{"formula": "tetragonal SrPbHfTiO₆", "sg": "I4̄", "xc": "LDA", "ε∞ (isotropic average)": 6.352}
{"formula": "rhombohedral Sb₂SSeTe", "sg": "R3m", "xc": "PBE+D3(BJ)", "remark": "doubtful", "ε∞ (isotropic average)": 32.43, "orientationally averaged refractive index in the long-wavelength limit": 5.695}
{"formula": "NaLiMg2F6", "sg": "Amm2", "xc": "GGA-PBEsol", "ε∞ (isotropic average)": 2.011, "orientationally averaged refractive index in the long-wavelength limit": 1.418}
{"formula": "ilmenite-type ZnSiO₃", "sg": "R3̄", "experimental value": "ZnSiO3 (amorphous): refractive index = 1.65 (at 589 nm)", "xc": "GGA-PBEsol", "ε∞ (isotropic average)": 3.814, "orientationally averaged refractive index in the long-wavelength limit": 1.953, "refractive index difference ne − no": 0.031}
{"formula": "rhombohedral Mg₂TiGeO₆", "sg": "R3", "xc": "GGA-PBEsol", "ε∞ (isotropic average)": 4.295, "orientationally averaged refractive index in the long-wavelength limit": 2.072, "refractive index difference ne − no": -0.219}
{"formula": "Cd2As3P", "sg": "C2", "xc": "GGA-PBEsol", "remark": "doubtful", "ε∞ (isotropic average)": 14.63, "orientationally averaged refractive index in the long-wavelength limit": 3.825}
{"formula": "KTlCl2", "sg": "P4/mmm", "xc": "GGA-PBEsol", "ε∞ (isotropic average)": 3.309, "orientationally averaged refractive index in the long-wavelength limit": 1.819}
{"formula": "antifluorite Li2Se", "sg": "Fm-3m", "xc": "GGA-PBE", "ε∞ (isotropic average)": 4.316, "orientationally averaged refractive index in the long-wavelength limit": 2.078, "refractive index difference ne − no": 0.000}